Computed values

[HSE06] 4H-SiC, substitutional O impurity at the C site paired with a C vacancy, 4H polytype, charge +1, spin 1/2, on the hexagonal site of C and the quasi-cubic site of C, about Cs symmetry, nucleus: C with 4 Si at 1.87 to 2.03 Å, 3.42 Å from the atom with the most spin, mean of 2 alike: ¹³C isotropic hyperfine parameter a_iso = 35.2 MHz, dipolar part of the ¹³C hyperfine interaction, (A∥ − A_iso)/2 = 5.08 MHz, local spin population from Voronoi analysis = 0.052 electrons, local s-channel spin population (PAW-sphere projection) = 0.005 electrons, local p-channel spin population (PAW-sphere projection) = 0.029 electrons
[PBEsol on HSE06 geometries] diamond (C), C interstitial paired with a C interstitial, charge +1, spin 1/2, about C2h symmetry, nucleus: C with 4 C at 1.41 to 1.56 Å, 3.25 Å from the atom with the most spin, mean of 2 alike (remark: not a gapped ground state in this method): ¹³C isotropic hyperfine parameter a_iso = 10.9 MHz, dipolar part of the ¹³C hyperfine interaction, (A∥ − A_iso)/2 = 2.07 MHz, local spin population from Voronoi analysis = 0.015 electrons